## indium tribromide (InBr3) [P-3, No. 147]
r2SCAN results
mass density: 4.83 g/cm³
ΔE vs. competing phases: 57 meV atom⁻¹
cohesive energy: 2.56 eV atom⁻¹
measured: InBr3 (C2/m): density = 4.74 g/cm³ (298 K), cohesive energy = 2.59 eV per atom (heats of formation)